Simulation summary

Ge-H bond cleavage in Ge(SiH3)(OH)2-H (SiGe cluster model) by aqueous HF2⁻, 3 further explicit waters, etchant at 1 mol/L, associative path
functional: r2SCAN-D4/SMD//B3LYP-D4
remark: this method missed its lab check; ωB97M-V's barriers for Ge and SiGe are far above those from measured etch rates
maximum Gibbs energy rise from the reactants or any minimum to a later transition state at 25 °C: 86.2 kJ mol⁻¹
log10 of the Eyring rate constant per bond (s⁻¹) at 25 °C and 1 M etchant: -2.3